First-principles data

The N_B defect in c-boron nitride (charge -1, spin 1/2, about Cs symmetry, nucleus: N with 4 B at 1.54 to 1.57 Å, 2.38 Å from the atom with the most spin, mean of 2 alike) was studied in HSE06, where its isotropic ¹⁴N hfcc equals 8.26 MHz, its dipolar hyperfine coupling T of ¹⁴N (A∥ = A_iso + 2T) equals 1.11 MHz, its CQ(¹⁴N) equals -0.39 MHz, its nuclear quadrupole coupling asymmetry η equals 0.04, its N↑ − N↓ in the atom's Voronoi cell equals 0.019 electrons and its s-orbital spin population in the atom's PAW sphere equals 0.003 electrons.
Within PBEsol on HSE06 geometries, Ca on Ga's site next to Zn on Ga's site in wurtzite GaN (P63mc) (charge -1, spin 1/2, about Cs symmetry, nucleus: N with 3 Ga at 1.91 to 1.92 Å and 1 Zn at 2.00 Å, 3.11 Å from the atom with the most spin, mean of 2 alike) is found to have an isotropic ¹⁴N hfcc of 2.14 MHz, a dipolar hyperfine coupling T of ¹⁴N (A∥ = A_iso + 2T) of 2.33 MHz, a CQ(¹⁴N) of -0.62 MHz and a N↑ − N↓ in the atom's Voronoi cell of 0.045 electrons.
Within HSE06, the Mg_Al–V_N complex in wurtzite aluminium nitride (P6_3mc) (charge +1, spin 1/2, about Cs symmetry, nucleus: N with 4 Al at 1.85 to 1.91 Å, 1.85 Å from the atom with the most spin, mean of 2 alike) is found to have an isotropic ¹⁴N hfcc of 5.79 MHz, a dipolar hyperfine coupling T of ¹⁴N (A∥ = A_iso + 2T) of 1.71 MHz, a CQ(¹⁴N) of 0.46 MHz, a nuclear quadrupole coupling asymmetry η of 0.25, a N↑ − N↓ in the atom's Voronoi cell of 0.032 electrons and a s-orbital spin population in the atom's PAW sphere of 0.002 electrons.